Sb4 Se3 Te3 (No. 12), (010) surface, t_film = 8.3 Å by r²SCAN+D3(BJ) → ionization potential 4.94 eV
Al2 Co1 Ni2 Ti1 (No. 38), (010) surface, t_film = 6.1 Å by DFT (PBEsol) (remark: doubtful: the cell's symmetry or starting geometry may have kept it from a lower structure) → work function φ 4.55 eV
Ge1 Si1 Sn2 (No. 160) by PBE+D3 (remark: without LO-TO splitting) → highest-frequency Γ mode without LO–TO splitting 325 cm^-1
Al4 Cu3 (No. 12), (100) surface, t_film = 8.8 Å by PBE+D3 → work function φ 4.29 eV
Al1 Ga1 N2 (No. 156), (11-20) surface, t_film = 9.5 Å by r2SCAN meta-GGA (remark: doubtful: it includes the strain energy of another functional's geometry) → γ_surf 2.22 J/m²
Ge1 N4 Si2 (No. 11), (010) surface, t_film = 7.4 Å by DFT-LDA → nearest-neighbor distance averaged over all atoms 1.703 angstrom, height difference between the highest and lowest nuclei in the film 6.491 angstrom, shortest interatomic distance 1.605 angstrom
Mg2 Sn1, (111)-oriented film, thickness ≈ 12 Å by DFT (PBE) → unit-cell parameter a 4.810 angstrom, nearest-neighbor distance averaged over all atoms 2.890 angstrom, out-of-plane distance between the outermost atoms 9.264 angstrom
cubic Li2S, (110) surface, t_film = 6.1 Å by r2SCAN meta-GGA → γ_surf 0.60 J/m²